Simulation summary

When MnTiTaO6 in No. 102 is calculated with r2SCAN+U, the me* is 15.00 m_0.

When C10H12CdN2O8S2 in No. 14 is calculated with r2SCAN+rVV10, the me* is 13.00 m_0.

We ran DFT-r2SCAN on Li3SrOsN3 in No. 148 and found that its me* is 2.00 m_0.

When ZrTa(PO4)3 in No. 161 is calculated with DFT-r2SCAN, the me* is 3.80 m_0.

When Na2UZrN4 in No. 10 is calculated with DFT-r2SCAN, the me* is 2.30 m_0.

When ordered BaTe0.2S0.8 in No. 12 is calculated with r2SCAN+rVV10, the me* is 0.44 m_0.

We ran r2SCAN+rVV10 on TeSe4 in No. 9 and found that its me* is 1.50 m_0.

We ran DFT-r2SCAN on KYRuH6 in No. 216 and found that its me* is 0.80 m_0.

When TiSb(PO4)3 in R3c is calculated with DFT-r2SCAN, the me* is 2.90 m_0.

When K2NaHTe in P4/mmm is calculated with r2SCAN+rVV10, the me* is 0.44 m_0.

When BaNd2BeO5 in No. 14 is calculated with DFT-r2SCAN, the me* is 1.30 m_0.

We ran DFT-r2SCAN on K3TcH8 in No. 121 and found that its me* is 1.50 m_0.